FeBi2 [I4/mcm] was studied in PBEsol+DMFT, where its long-time d-shell moment in the paramagnet (maximum over sites) equals 2.104 Bohr magnetons and its largest instantaneous d-shell magnetic moment equals 2.458 Bohr magnetons.

Within PBEsol+DMFT, TiFeCo₃Au [R3m] is found to have a long-time d-shell moment in the paramagnet (maximum over sites) of 2.029 Bohr magnetons and a largest instantaneous d-shell magnetic moment of 2.450 Bohr magnetons.